| compound | symmetry | case | method | density of states within about 0.2 eV of the Fermi level [states/eV per atom] | energy relative to the unstrained cell [meV/atom] | mean in-plane stress, positive in tension [GPa] |
|---|---|---|---|---|---|---|
| intermetallic Ni3InSn2 | P6/mmm, hexagonal | +1.5% (0001) biaxial strain | r2SCAN | 0.358 | 5.884 | 3.505 |